Mo6RuGa (Pm-3)
functional: DFT (r2SCAN)
volume: 15.2 Å³ per atom

RuNi3Si2 (Pmc21), (130) facet, NM calculation
functional: DFT (r2SCAN)
work function: 4.86 eV